| compound | case | functional | remark | result |
|---|---|---|---|---|
| CHCCCHCCHO(ads) → CHCCCHCCO(ads) + H(ads) on the Ir(100) surface | - | harmonic transition-state theory on rev-vdW-DF2 | this method missed its lab check on barriers | log10 of the rate constant of the forward reaction in s⁻¹ at 200 °C 8.2; log10 of the rate constant of the forward reaction in s⁻¹ at 300 °C 9.2; log10 of the rate constant of the forward reaction in s⁻¹ at 400 °C 9.9; log10(k_rev/s⁻¹) at 300 °C, per site at unit coverages 6.3 |
| the reaction Mo((CH3)3CN)2(N(CH3)2)2* → Mo((CH3)3CN)(N(CH3)2)2* + (CH3)3CN* on Mo(110) precovered with 24.0 B per nm² | 1.75 nm² cell | harmonic transition-state theory on r2SCAN+rVV10//rev-vdW-DF2 | the same calculation in rev-vdW-DF2 missed its lab check on clean surfaces' barriers; the saddle has no imaginary mode on a rigid slab; the surface itself rearranges; the search may have missed a lower arrangement of the layer; DFT didn't follow the whole path; may be too fast, as any rise to the separated fragments isn't counted | log10 of the rate constant of the forward reaction in s⁻¹ at 200 °C -0.2; log10 of the rate constant of the forward reaction in s⁻¹ at 300 °C 2.3; log10 of the rate constant of the forward reaction in s⁻¹ at 400 °C 4.0; log10 of the reactive uptake coefficient per gas-surface collision at T = 300 °C 0.0 |
| I elimination from adsorbed SiH₂I₂ to adsorbed SiH₂I on Si-terminated PtSi(011) (lattice axes b < a < c) carrying 5.1 F/nm² | supercell area of 1.58 nm² | harmonic transition-state theory on RPBE//rev-vdW-DF2 | it may split as it lands; the barrier may be too high, as the path starts above the reactants' lowest state; the surface itself rearranges; the layer rearranges into a higher form than its reference, and a lower one may exist; the reactant is unbound in this method, so this means little | log10 of the rate constant of the forward reaction in s⁻¹ at 200 °C -1.1; log10 of the rate constant of the forward reaction in s⁻¹ at 300 °C 1.4; log10 of the rate constant of the forward reaction in s⁻¹ at 400 °C 3.1 |
| reaction NiCp(NO)* → Ni(cyclo[CCHCHCHCH])(NO)* + H* on Al/Ni-terminated NiAl(110) precovered with 2.1 CH3CH(CH2)CH3 per nm² | supercell area of 0.94 nm² | harmonic transition-state theory on rev-vdW-DF2 | this method missed its lab check on clean surfaces' barriers; may be too fast, as any rise to the separated fragments isn't counted | log10 of the rate constant of the forward reaction in s⁻¹ at 200 °C -3.4; log10 of the rate constant of the forward reaction in s⁻¹ at 300 °C -0.5; log10 of the rate constant of the forward reaction in s⁻¹ at 400 °C 1.5; common logarithm of the reaction probability per surface collision from the gas phase at 300 °C, layer blocking not included 0.0 |
| dissociation step Co(CH₂CHCH₂)(CO)₃(ad) → Co(CO)₃(ad) + CH₂CHCH₂(ad) on Co/Si-terminated CoSi(100) precovered with 14.1 × 10¹⁴ Si atoms/cm² | supercell area of 1.56 nm² | harmonic transition-state theory on rev-vdW-DF2 | this method missed its lab check on clean surfaces' barriers; the surface itself rearranges; the barrier may be far too high, as the path may not begin at the reactant's lowest pose; DFT didn't follow the whole path; may be too fast, as any rise to the separated fragments isn't counted | log10 of the rate constant of the forward reaction in s⁻¹ at 200 °C 1.7; log10 of the rate constant of the forward reaction in s⁻¹ at 300 °C 4.0; log10 of the rate constant of the forward reaction in s⁻¹ at 400 °C 5.5 |
| reaction Al(CH₃)₂Cl* → Al(CH₃)Cl* + CH₃* on Al/Co-terminated CoAl(110) precovered with 3.3 CH₂CHCH₂ per nm² | supercell area of 0.91 nm² | harmonic transition-state theory on RPBE//rev-vdW-DF2 | the barrier may be too high, as the path starts above the reactants' lowest state; the saddle has no imaginary mode on a rigid slab; may be too fast, as any rise to the separated fragments isn't counted; the reactant is unbound in this method, so this means little | log10 of the rate constant of the forward reaction in s⁻¹ at 200 °C 4.7; log10 of the rate constant of the forward reaction in s⁻¹ at 300 °C 6.0; log10 of the rate constant of the forward reaction in s⁻¹ at 400 °C 6.9 |
| reaction Ru(cod)(CO)3* + O* → Ru(CO)3* + cyclo[CH(O)CH2CH2CHCHCH2CH2CH]* on Ru(0001) precovered with 7.5 O per nm² | 1.59 nm² cell, cod: 1,5-cyclooctadiene | harmonic transition-state theory on optB88-vdW//rev-vdW-DF2 | the same calculation in rev-vdW-DF2 missed its lab check on clean surfaces' barriers; a ligand is bound by another atom than usual; the barrier may be far too high, as the path may not begin at the reactant's lowest pose; the path's real top is probably higher; only an estimate, as no saddle converged; may be too fast, as any rise to the separated fragments isn't counted | log10 of the forward rate constant in site⁻¹ s⁻¹ at 200 °C and unit coverages -21.0; log10 of the forward rate constant in site⁻¹ s⁻¹ at 300 °C and unit coverages -14.6; log10 of the forward rate constant in site⁻¹ s⁻¹ at 400 °C and unit coverages -10.0 |
| the reaction SiH3Cl* → SiH2Cl* + H* on Si-terminated C54-TiSi2(111) precovered with 3.7 N(CH3)2 per nm² | 1.36 nm² cell | harmonic transition-state theory on rev-vdW-DF2 | this method missed its lab check on clean surfaces' barriers; an adsorbed state may be short-lived; it may split as it lands; no saddle, as the path falls straight to the products | log10 of the rate constant of the forward reaction in s⁻¹ at 200 °C 9.9; log10 of the rate constant of the forward reaction in s⁻¹ at 300 °C 10.0; log10 of the rate constant of the forward reaction in s⁻¹ at 400 °C 10.1 |
| splitting of CHCCHCH₂CHC* into co-products CCHCH₂CHC* and CH* on the (111) face of platinum | - | harmonic transition-state theory on r2SCAN+rVV10//rev-vdW-DF2 | the same calculation in rev-vdW-DF2 missed its lab check on barriers; the saddle has no imaginary mode on a rigid slab | log10 of the rate constant of the forward reaction in s⁻¹ at 200 °C 4.6; log10 of the rate constant of the forward reaction in s⁻¹ at 300 °C 6.1; log10 of the rate constant of the forward reaction in s⁻¹ at 400 °C 7.1; log10(k_rev/s⁻¹) at 300 °C, per site at unit coverages -3.0 |
| surface reaction SiHCl₃* → SiCl₃* + H* on the (110) face of CsCl-type RuSi with mixed Ru–Si termination and 2.1 preadsorbed C(CH2)3 per nm² | 0.97 nm² cell, tmm: trimethylenemethane | harmonic transition-state theory on optB88-vdW//rev-vdW-DF2 | the same calculation in rev-vdW-DF2 missed its lab check on clean surfaces' barriers; it may split as it lands; a lower path may have been missed; may be too fast, as any rise to the separated fragments isn't counted | log10 of the rate constant of the forward reaction in s⁻¹ at 200 °C 10.4; log10 of the rate constant of the forward reaction in s⁻¹ at 300 °C 10.6; log10 of the rate constant of the forward reaction in s⁻¹ at 400 °C 10.8 |
| *SiHBr₂ → *SiBr₂ + *H on Mo₅Si₃(110) (Si-terminated) | - | harmonic transition-state theory on RPBE//rev-vdW-DF2 | - | log10 of the rate constant of the forward reaction in s⁻¹ at 200 °C 6.0; log10 of the rate constant of the forward reaction in s⁻¹ at 300 °C 7.3; log10 of the rate constant of the forward reaction in s⁻¹ at 400 °C 8.2; log10(k_rev/s⁻¹) at 300 °C, per site at unit coverages 5.8 |
| the reaction Ru(acac)2(CO)2* → Ru(CH3C(O)CC(CH3)O)(acac)(CO)2* + H* on Al-terminated RuAl(100) precovered with 22.3 Ru per nm² | 1.61 nm² cell, acac: acetylacetonate | harmonic transition-state theory on rev-vdW-DF2 | this method missed its lab check on clean surfaces' barriers; the program warned about an electronic state; the search may have missed a lower arrangement of the layer; may be too fast, as any rise to the separated fragments isn't counted | log10 of the rate constant of the forward reaction in s⁻¹ at 200 °C 6.4; log10 of the rate constant of the forward reaction in s⁻¹ at 300 °C 7.7; log10 of the rate constant of the forward reaction in s⁻¹ at 400 °C 8.6; log10 of the reactive uptake coefficient per gas-surface collision at T = 300 °C 0.0 |
| reaction Rh(MeCp)(chd)* → Rh(MeCp)* + chd* on Rh(211) | chd: 1,3-cyclohexadiene | harmonic transition-state theory on RPBE//rev-vdW-DF2 | an adsorbate's ring lies on the surface, and has nearly left its metal; DFT didn't follow the whole path | log10 of the rate constant of the forward reaction in s⁻¹ at 200 °C 12.7; log10 of the rate constant of the forward reaction in s⁻¹ at 300 °C 12.7; log10 of the rate constant of the forward reaction in s⁻¹ at 400 °C 12.8; log10(k_rev/s⁻¹) at 300 °C, per site at unit coverages -10.0 |
| the reaction Al(N(CH3)2)F* → Al(N(CH3)2)* + F* on Al-terminated Ni2Al3(10-11) | - | harmonic transition-state theory on RPBE//rev-vdW-DF2 | - | log10 of the rate constant of the forward reaction in s⁻¹ at 200 °C 3.4; log10 of the rate constant of the forward reaction in s⁻¹ at 300 °C 4.9; log10 of the rate constant of the forward reaction in s⁻¹ at 400 °C 6.0; log10(k_rev/s⁻¹) at 300 °C, per site at unit coverages 6.6 |
| dissociation step Al(CH₃)₃(ad) → Al(CH₃)₂(ad) + CH₃(ad) on Al/Rh-terminated RhAl(110) precovered with 15.8 × 10¹⁴ Rh atoms/cm² | supercell area of 1.01 nm² | harmonic transition-state theory on rev-vdW-DF2 | this method missed its lab check on clean surfaces' barriers; a bond is so stretched that an adsorbate may be little more than its pieces; an adsorbed state may be short-lived; it may split as it lands; only an estimate, as no saddle converged; further bonds break past the saddle | log10 of the rate constant of the forward reaction in s⁻¹ at 200 °C 11.6; log10 of the rate constant of the forward reaction in s⁻¹ at 300 °C 11.8; log10 of the rate constant of the forward reaction in s⁻¹ at 400 °C 11.9 |
| reaction AlH(iPr-amd)* → Al(iPr-amd)* + H* on Al/Cu-terminated θ-CuAl2(101) | iPr-amd: N,N'-diisopropylacetamidinate | harmonic transition-state theory on rev-vdW-DF2 | this method missed its lab check on barriers | log10 of the rate constant of the forward reaction in s⁻¹ at 200 °C 9.2; log10 of the rate constant of the forward reaction in s⁻¹ at 300 °C 9.8; log10 of the rate constant of the forward reaction in s⁻¹ at 400 °C 10.3; log10(k_rev/s⁻¹) at 300 °C, per site at unit coverages 9.7 |
| AlCl₂I* → AlCl₂* + I* over the clean Al-terminated D023-ZrAl₃(110) surface | - | harmonic transition-state theory on r2SCAN+rVV10//rev-vdW-DF2 | the same calculation in rev-vdW-DF2 missed its lab check on barriers; the saddle is mainly another motion than the bond's breaking | log10 of the rate constant of the forward reaction in s⁻¹ at 200 °C 11.7; log10 of the rate constant of the forward reaction in s⁻¹ at 300 °C 11.8; log10 of the rate constant of the forward reaction in s⁻¹ at 400 °C 11.9; log10(k_rev/s⁻¹) at 300 °C, per site at unit coverages 10.4; log10 of the reactive uptake coefficient per gas-surface collision at T = 300 °C 0.0 |
| splitting of surface-bound SiHCl₃ into adsorbed SiHCl₂ and one chlorine adatom on the silicon-terminated (101̄2) face of NbSi₂ precovered with 6.5 bromine atoms per square nanometer | supercell area of 1.53 nm² | harmonic transition-state theory on optB88-vdW//rev-vdW-DF2 | the same calculation in rev-vdW-DF2 missed its lab check on clean surfaces' barriers; the surface itself rearranges; the layer rearranges into a higher form than its reference, and a lower one may exist | log10 of the rate constant of the forward reaction in s⁻¹ at 200 °C -17.8; log10 of the rate constant of the forward reaction in s⁻¹ at 300 °C -12.6; log10 of the rate constant of the forward reaction in s⁻¹ at 400 °C -9.0; log10(k_rev/s⁻¹) at 300 °C, per site at unit coverages -5.4; common logarithm of the reaction probability per surface collision from the gas phase at 300 °C, layer blocking not included -25.0 |
| the reaction AlH(CH3)2* → AlH(CH3)* + CH3* on Al/Sc-terminated Al3Sc(111) precovered with 10.3 Sc per nm² | 1.16 nm² cell | harmonic transition-state theory on r2SCAN+rVV10//rev-vdW-DF2 | the same calculation in rev-vdW-DF2 missed its lab check on clean surfaces' barriers; the program warned about an electronic state; it may split as it lands; further bonds break past the saddle | log10 of the rate constant of the forward reaction in s⁻¹ at 200 °C 10.7; log10 of the rate constant of the forward reaction in s⁻¹ at 300 °C 11.2; log10 of the rate constant of the forward reaction in s⁻¹ at 400 °C 11.5 |
| reaction CH3CH(CH3)CH3* → CH3CH(CH2)CH3* + H* on Al-terminated γ-TiAl(110) precovered with 4.4 Al(CH3) per nm² | supercell area of 1.37 nm² | harmonic transition-state theory on rev-vdW-DF2 | this method missed its lab check on clean surfaces' barriers | log10 of the rate constant of the forward reaction in s⁻¹ at 200 °C -5.1; log10 of the rate constant of the forward reaction in s⁻¹ at 300 °C -2.2; log10 of the rate constant of the forward reaction in s⁻¹ at 400 °C -0.1; log10(k_rev/s⁻¹) at 300 °C, per site at unit coverages 5.4; common logarithm of the reaction probability per surface collision from the gas phase at 300 °C, layer blocking not included -15.1 |
| the reaction SiH3Cl* → SiH2Cl* + H* on Si-terminated tetragonal MoSi2(112) precovered with 19.4 Mo per nm² | 1.24 nm² cell | harmonic transition-state theory on r2SCAN+rVV10//rev-vdW-DF2 | the same calculation in rev-vdW-DF2 missed its lab check on clean surfaces' barriers; an adsorbed state may be short-lived; it may split as it lands; the path may rise further; only an estimate, as no saddle converged | log10 of the rate constant of the forward reaction in s⁻¹ at 200 °C 10.1; log10 of the rate constant of the forward reaction in s⁻¹ at 300 °C 10.6; log10 of the rate constant of the forward reaction in s⁻¹ at 400 °C 10.9 |
| reaction Co(tmeda)Cl* → Co(tmeda)* + Cl* on Co/Si-terminated CoSi2(110) | tmeda: tetramethylethylenediamine | harmonic transition-state theory on RPBE//rev-vdW-DF2 | only an estimate, as no saddle converged | log10 of the rate constant of the forward reaction in s⁻¹ at 200 °C 10.7; log10 of the rate constant of the forward reaction in s⁻¹ at 300 °C 11.1; log10 of the rate constant of the forward reaction in s⁻¹ at 400 °C 11.3; log10(k_rev/s⁻¹) at 300 °C, per site at unit coverages 7.1 |
| dissociation of adsorbed Si₂H₆ into 2 SiH₃* on Si-terminated Mo₃Si(110) precovered with 3.0 CO nm⁻² | supercell area of 1.35 nm² | harmonic transition-state theory on rev-vdW-DF2 | this method missed its lab check on clean surfaces' barriers; an adsorbate has partly split | log10 of the rate constant of the forward reaction in s⁻¹ at 200 °C 11.2; log10 of the rate constant of the forward reaction in s⁻¹ at 300 °C 11.4; log10 of the rate constant of the forward reaction in s⁻¹ at 400 °C 11.6 |
| CHCC* dissociation into CH* + C2* on ScSi(010) with a mixed Sc/Si termination (c < a < b) | - | harmonic transition-state theory on r2SCAN+rVV10//rev-vdW-DF2 | the same calculation in rev-vdW-DF2 missed its lab check on barriers | log10 of the rate constant of the forward reaction in s⁻¹ at 200 °C -1.9; log10 of the rate constant of the forward reaction in s⁻¹ at 300 °C 0.6; log10 of the rate constant of the forward reaction in s⁻¹ at 400 °C 2.4; log10(k_rev/s⁻¹) at 300 °C, per site at unit coverages 2.2 |
| elementary step AlH(CH₃)₂Cl* + TiCl₃* → Ti(CH₃)Cl₃* + AlH(CH₃)Cl* on Al-terminated Al₃Ti(110) | - | harmonic transition-state theory on rev-vdW-DF2 | this method missed its lab check on barriers; a lower path, on which other bonds change too, may exist | log10 of the forward rate constant in site⁻¹ s⁻¹ at 200 °C and unit coverages 3.2; log10 of the forward rate constant in site⁻¹ s⁻¹ at 300 °C and unit coverages 4.7; log10 of the forward rate constant in site⁻¹ s⁻¹ at 400 °C and unit coverages 5.8; log10(k_rev/s⁻¹) at 300 °C, per site at unit coverages 1.7 |
| the reaction IrCl* → Ir* + Cl* on Al/Ir-terminated IrAl(110) precovered with 3.9 I per nm² | 1.02 nm² cell | harmonic transition-state theory on optB88-vdW//rev-vdW-DF2 | the same calculation in rev-vdW-DF2 missed its lab check on clean surfaces' barriers | log10 of the rate constant of the forward reaction in s⁻¹ at 200 °C 7.5; log10 of the rate constant of the forward reaction in s⁻¹ at 300 °C 8.5; log10 of the rate constant of the forward reaction in s⁻¹ at 400 °C 9.1; log10(k_rev/s⁻¹) at 300 °C, per site at unit coverages 10.3 |
| the reaction AlCl2I* → AlCl2* + I* on Al/Cu-terminated η2-CuAl(001) (axes b < c < a) | - | harmonic transition-state theory on RPBE//rev-vdW-DF2 | - | log10 of the rate constant of the forward reaction in s⁻¹ at 200 °C 9.6; log10 of the rate constant of the forward reaction in s⁻¹ at 300 °C 10.3; log10 of the rate constant of the forward reaction in s⁻¹ at 400 °C 10.7; log10(k_rev/s⁻¹) at 300 °C, per site at unit coverages 11.1; log10 of the reactive uptake coefficient per gas-surface collision at T = 300 °C 0.0 |
| the reaction Co(tmeda)Cl* → CoCl* + tmeda* on Co(0001) | tmeda: tetramethylethylenediamine | harmonic transition-state theory on r2SCAN+rVV10//rev-vdW-DF2 | the same calculation in rev-vdW-DF2 missed its lab check on barriers; a pose with a barely broken bond is lower; no saddle, and the path may rise further | log10 of the rate constant of the forward reaction in s⁻¹ at 200 °C 2.7; log10 of the rate constant of the forward reaction in s⁻¹ at 300 °C 4.6; log10 of the rate constant of the forward reaction in s⁻¹ at 400 °C 5.9 |
| reaction Ta(NH2)(Cp)* → Ta(NH2)* + (Cp)* on N-terminated ε-TaN(10-11) | - | harmonic transition-state theory on optB88-vdW//rev-vdW-DF2 | the same calculation in rev-vdW-DF2 missed its lab check on barriers; the saddle has no imaginary mode on a rigid slab; the surface itself rearranges | log10 of the rate constant of the forward reaction in s⁻¹ at 200 °C -10.7; log10 of the rate constant of the forward reaction in s⁻¹ at 300 °C -6.6; log10 of the rate constant of the forward reaction in s⁻¹ at 400 °C -3.6; log10(k_rev/s⁻¹) at 300 °C, per site at unit coverages 0.2 |
| reaction HCHO* → HCO* + H* on Si-terminated ZrSi₂(021) (axes c < a < b) | - | harmonic transition-state theory on optB88-vdW//rev-vdW-DF2 | the same calculation in rev-vdW-DF2 missed its lab check on barriers | log10 of the rate constant of the forward reaction in s⁻¹ at 200 °C 1.6; log10 of the rate constant of the forward reaction in s⁻¹ at 300 °C 3.6; log10 of the rate constant of the forward reaction in s⁻¹ at 400 °C 5.0; log10(k_rev/s⁻¹) at 300 °C, per site at unit coverages 4.2; log10 of the reactive uptake coefficient per gas-surface collision at T = 300 °C 0.0 |
| adsorbed-state conversion of Hf(NH)F₂ into Hf(HF)NF on (100)-oriented HfN with hafnium/nitrogen surface termination | - | harmonic transition-state theory on optB88-vdW//rev-vdW-DF2 | the same calculation in rev-vdW-DF2 missed its lab check on barriers; probably too high; no saddle, and the path may rise further | log10 of the rate constant of the forward reaction in s⁻¹ at 200 °C -15.2; log10 of the rate constant of the forward reaction in s⁻¹ at 300 °C -10.2; log10 of the rate constant of the forward reaction in s⁻¹ at 400 °C -6.7 |
| the reaction SiBrCH3* → CH3* + SiBr* on W(110) | - | harmonic transition-state theory on optB88-vdW//rev-vdW-DF2 | the same calculation in rev-vdW-DF2 missed its lab check on barriers; the path may rise further; only an estimate, as no saddle converged | log10 of the rate constant of the forward reaction in s⁻¹ at 200 °C 11.3; log10 of the rate constant of the forward reaction in s⁻¹ at 300 °C 11.7; log10 of the rate constant of the forward reaction in s⁻¹ at 400 °C 12.0; log10(k_rev/s⁻¹) at 300 °C, per site at unit coverages -14.5 |